{"compound": "Er2Co3Si5", "space_group": "C2/c", "method": "r2SCAN meta-GGA", "second-order elastic constant C11 [GPa]": 292, "second-order elastic constant C12 [GPa]": 116, "second-order elastic constant C13 [GPa]": 71.5, "second-order elastic constant C22 [GPa]": 263, "second-order elastic constant C23 [GPa]": 96.6, "second-order elastic constant C33 [GPa]": 259}
{"compound": "NaAl(AsO4)F", "space_group": "C2/c", "method": "r2SCAN meta-GGA", "second-order elastic constant C44 [GPa]": 43.9, "second-order elastic constant C55 [GPa]": 84.1, "second-order elastic constant C66 [GPa]": 70.9, "second-order elastic constant C15 [GPa]": 29.1, "second-order elastic constant C25 [GPa]": 4.2, "second-order elastic constant C35 [GPa]": 0.4}
{"compound": "ZrRh4Zn2Al", "space_group": "P4/mmm", "method": "r2SCAN meta-GGA", "second-order elastic constant C11 [GPa]": 311, "second-order elastic constant C12 [GPa]": 119, "second-order elastic constant C13 [GPa]": 159, "second-order elastic constant C33 [GPa]": 286, "second-order elastic constant C44 [GPa]": 99.2, "second-order elastic constant C66 [GPa]": 87.2}
{"compound": "CsLiCl2", "space_group": "C2/c", "method": "r2SCAN+rVV10", "second-order elastic constant C44 [GPa]": 8.0, "second-order elastic constant C55 [GPa]": 11.3, "second-order elastic constant C66 [GPa]": 4.2, "second-order elastic constant C15 [GPa]": -3.0, "second-order elastic constant C25 [GPa]": 3.2, "second-order elastic constant C35 [GPa]": -2.3}
{"compound": "Sr2BN2Br", "space_group": "R-3m", "method": "r2SCAN meta-GGA", "second-order elastic constant C11 [GPa]": 84.4, "second-order elastic constant C12 [GPa]": 38.0, "second-order elastic constant C13 [GPa]": 30.3, "second-order elastic constant C33 [GPa]": 77.4, "second-order elastic constant C44 [GPa]": 11.4, "second-order elastic constant C14 [GPa]": 3.6}
{"compound": "Cd3ZnTe4", "space_group": "P-43m", "method": "r2SCAN+rVV10", "second-order elastic constant C11 [GPa]": 57.5, "second-order elastic constant C12 [GPa]": 38.5, "second-order elastic constant C44 [GPa]": 21.8}
{"compound": "EuCd2", "space_group": "Imma", "method": "r2SCAN meta-GGA", "second-order elastic constant C44 [GPa]": 9.8, "second-order elastic constant C55 [GPa]": 19.7, "second-order elastic constant C66 [GPa]": 6.9}
{"compound": "In2MoSbO8", "space_group": "Cmmm", "method": "r2SCAN+U", "second-order elastic constant C11 [GPa]": 451, "second-order elastic constant C12 [GPa]": 39.5, "second-order elastic constant C13 [GPa]": 158, "second-order elastic constant C22 [GPa]": 307, "second-order elastic constant C23 [GPa]": 131, "second-order elastic constant C33 [GPa]": 419}
{"compound": "La2FeB10", "space_group": "Pbam", "method": "r2SCAN meta-GGA", "second-order elastic constant C11 [GPa]": 382, "second-order elastic constant C12 [GPa]": 108, "second-order elastic constant C13 [GPa]": 48.6, "second-order elastic constant C22 [GPa]": 389, "second-order elastic constant C23 [GPa]": 46.8, "second-order elastic constant C33 [GPa]": 471}
{"compound": "VPd4Ag", "space_group": "Pmmm", "method": "r2SCAN meta-GGA", "second-order elastic constant C11 [GPa]": 269, "second-order elastic constant C12 [GPa]": 131, "second-order elastic constant C13 [GPa]": 90.8, "second-order elastic constant C22 [GPa]": 222, "second-order elastic constant C23 [GPa]": 147, "second-order elastic constant C33 [GPa]": 251}
{"compound": "LaAu2O4", "space_group": "C2/c", "method": "r2SCAN meta-GGA", "second-order elastic constant C46 [GPa]": -8.9}
{"compound": "CrSbO5", "space_group": "C2/c", "method": "r2SCAN+U", "second-order elastic constant C44 [GPa]": 11.7, "second-order elastic constant C55 [GPa]": 77.1, "second-order elastic constant C66 [GPa]": 38.3, "second-order elastic constant C15 [GPa]": 17.6, "second-order elastic constant C25 [GPa]": 35.3, "second-order elastic constant C35 [GPa]": -21.3}